First-principles data

Compound & Symmetry & System & experimental value & Theory & Result \\
\hline
triclinic Sr2Li2BrCl5 & P1, triclinic & - & - & r2SCAN & formation energy -2.4 eV per atom \\
γ-TiCu & P4/nmm & -2.4% biaxial strain in the (100) plane & unstrained TiCu (amorphous): density 6.25 g/cm³; unstrained TiCu (γ, tetragonal, P4/nmm): a = 3.13, c = 5.91 Å (X-ray powder diffraction) & r2SCAN & c 5.721 Å; theoretical density 6.692 g/cm³; average nearest-neighbor distance ⟨dNN⟩ 2.570 Å; minimum first-shell distance around Cu 2.537 Å; first-shell Cu bond distance (max.) 2.656 Å; strain perpendicular to the (100) plane 2.908 % \\
tetragonal AlInP2 & P-4m2, tetragonal & at 1 GPa & - & GFN1-xTB (tight binding) & average volume per atom 24 Å^3/atom \\
monoclinic BiScO3 & Cc, monoclinic & -1.5% biaxial strain in the (100) plane & - & PBEsol & first-shell Bi bond distance (max.) 2.447 Å; strain perpendicular to the (100) plane 0.973 % \\